First-principles data

r2SCAN+rVV10 gives (Be, Ti)-codoped GaN in the rocksalt structure (16.7% and 16.7% of cation sites, respectively) (relaxed lattice parameters and positions (zero stress), one Ga$_{32}$Be$_{8}$Ti$_{8}$N$_{48}$ SQS, no configurational averaging) a crystal volume per cation-sublattice site of 18.60 Å^3.

r2SCAN+rVV10 predicts that Pca2₁ ZrO$_{2}$ with 6.25% Sr on cation sites, compensated by vacancies on 3.12% of O sites (coherent with the (001) plane of the polar phase at 0% biaxial strain, in its own most stable orientation, one SQS supercell (Zr$_{30}$Sr$_{2}$O$_{62}$)) has a crystal volume per cation-sublattice site of 34.42 Å^3 and an average in-plane stress (positive = tensile, negative = compressive) of 0.0 GPa.

r2SCAN+rVV10 predicts that wurtzite-structure AlN with 6.25% anion-site occupancy by oxygen and 2.08% charge-compensating metal-site vacancies ((0001) film at 0% biaxial strain, Al47N45O3 cell, lowest unconstrained path found for polarization reversal in 48 formula units) has a volume per cation site (TS) of 21.00 Å^3, a transition-state c/a ratio of 1.622 and a calculated band gap (at the transition state) of 4.07 eV.

r2SCAN+rVV10 predicts that polar orthorhombic (Pca21) HfO2 with Ti on 6.25% of the cation sites ((111) film at -2% biaxial strain, one quasi-random Hf30Ti2O64 cell, uniform polarization reversal through the tetragonal structure) has a volume per cation site (TS) of 32.92 Å^3 and a calculated band gap (at the transition state) of 3.47 eV.